Calculated properties

At the RPBE//r²SCAN+rVV10 level, the reaction Si-H* + NiCp2 → Si-Ni(C5H5)* + CpH (ligand exchange on a hydrogen-ended surface) on H-covered Si(100)-(2×1) at 1 ML (one H per dimer atom) (lateral cell area of 1.18 nm²) (remark: not checked against measurements; a spin crossing wasn't calculated; includes a rearrangement after desorption; its electronic state is in doubt) shows an overall energy barrier including desorption (largest rise from any state to a later one) of 1.38 eV.